Calculations on the N_O defect in monoclinic ZnGaInO₄ (P2/m) (cation-ordered structure, O site coordinated by 2 Ga + 2 Zn, average distance 1.99 Å, total magnetic moment 2 μB for q = +1 and 1 μB for q = 0, metastable configuration for q = 0) with HSE06 + one-dimensional multiphonon theory (remark: one charge is never the lowest (negative U); from an extrapolated curve; such values missed their lab check badly, and real capture can be far faster) yield a direct multiphonon-emission cross section for valence-band hole capture at room temperature, q = 0 of 3.5e-15 cm², a direct multiphonon-emission cross section for valence-band hole capture at 150 K, q = 0 of 5.4e-15 cm², a direct multiphonon-emission cross section for valence-band hole capture at 450 K, q = 0 of 2.6e-15 cm², a Cp (300 K, direct multiphonon capture, defect charge q = 0 before capture) of 2.9e-08 cm³/s and a thermal activation energy of σp near 300 K, hole capture by the defect in charge state 0 of -0.02 eV.